compound  system  method  remark  result
disordered RuO2 layer on Ru(0001), with 3.8 OH per nm² (a model of ruthenium's native oxide)  reaction O-H* + Ta(NMe2)5 → O-Ta(NMe2)4* + HNMe2 (Ta(NMe2)5 = pentakis(dimethylamido)tantalum), 1.57 nm² supercell  rev-vdW-DF2//r²SCAN+rVV10  r2SCAN+rVV10 missed its lab check on barriers; a structure isn't fully relaxed; its electronic state is in doubt; one patch of a glass that a learned potential made  activation barrier (from the adsorbed state) 0.04 eV; transition-state energy (relative to the separated reactants) -1.98 eV
clean TiN(100)  reaction Ru(tmm)(CO)3 → Ru(tmm)(CO)2* + CO* (Ru(tmm)(CO)3 = tricarbonyl(trimethylenemethane)ruthenium) at a full inhibitor layer of 1,2-ethanedithiol (bound by ethanedithiol → C2H5S2* + ½ H2; 3.4 per nm²), 1.78 nm² supercell  r²SCAN+rVV10  not checked against measurements; an unconfirmed saddle; its electronic state is in doubt; the reference layer relaxed to a lower form  activation barrier (from the adsorbed state) 1.77 eV
amorphous SiO2 with 4.1 OH per nm², carrying the product of O-H* + Ru(cymene)(chd) → O-Ru(cymene)(chd·H)*  reaction Ru(cymene)(chd·H)* + H2 → RuH(cymene)* + chd·H2, 1.45 nm² cell  ωB97M-V//r²SCAN+rVV10  not checked against measurements; a higher saddle may lie on the way; a lower path may exist; a structure isn't fully relaxed; one patch of a glass that a learned potential made; the precursor's own reaction is doubtful; the slab has a lower form  activation barrier (from the adsorbed state) 1.60 eV; transition-state energy (relative to the separated reactants) 1.42 eV
Ru (0001), bare  reaction Ta(NtBu)(NMe2)3 → Ta(NtBu)(NMe2)2* + NMe2* (Ta(NtBu)(NMe2)3 = (tert-butylimido)tris(dimethylamido)tantalum) at a full inhibitor layer of (dimethylamino)trimethylsilane (bound by SiMe3(NMe2) → SiC5H14N* + ½ H2; 1.9 per nm²), 1.57 nm² supercell  rev-vdW-DF2//r²SCAN+rVV10  not checked against measurements; from a constrained structure, not a true saddle; the inhibitors move aside, over an unknown barrier  activation barrier (from the adsorbed state) 2.46 eV